Computed values

DD-PBE0 on HSE06 geometries gives the F$_{\mathrm{O}}$ defect in α-aluminum oxide [R-3c, no. 167] (charge 0, spin 1/2, about C2 symmetry, nucleus: Al with 1 F at 1.78 Å and 5 O at 1.85 to 1.97 Å, 2.96 Å from the atom with the most spin, mean of 2 alike) (remark: this charge is never the stable one; the isotropic part lacks core polarization) an a$_{iso}$(²⁷Al) of 20.9 MHz and a ²⁷Al anisotropic hyperfine constant b (A∥ = a + 2b) of 1.70 MHz.